crystal, symmetry, system, theory, result, expt.
tetragonal Hf1 Sn1 Zn2, No. 123, (111) surface, r2SCAN, surface formation energy 1.03 J m-2, -
tetragonal Ce1 Co1 Si3, No. 107, -, r2SCAN, V/N 16.0 Å³ per atom, -
rhombohedral H10 La4 Sr1, No. 166, -, r2SCAN, magnetic moment 0.00 μ_B/atom, -
monoclinic Cd1 Cl3 Li1, No. 11, -, r2SCAN, density 3.14 g/cm3; ΔE vs. competing phases 11 meV per atom; energy of cohesion 2.95 eV per atom, -
monoclinic Li2 Mn4 N3, No. 14, -, "r2SCAN+DMFT at 600 K, paramagnetic", largest single-axis instantaneous local moment from dynamical mean-field theory 4.04 Bohr magnetons; largest PM-state long-lived site magnetic moment along one axis calculated with DMFT 3.88 Bohr magnetons; DMFT-calculated electronic gap of the paramagnet 0.0 eV, -
hexagonal VSi₂, -, -, r2SCAN, density 4.75 g/cm3; ΔE vs. competing phases -109 meV per atom; energy of cohesion 5.12 eV per atom; total density of states (TDOS) at E_F 0.52 per eV per atom, density 4.62 g/cm³ (C40)
B20 RuGe, No. 198, -, r2SCAN, formation energy -0.27 eV per atom, -
monoclinic F1 K1 S2 Zr1, No. 11, -, HSE06, computed smallest direct gap 2.58 eV, -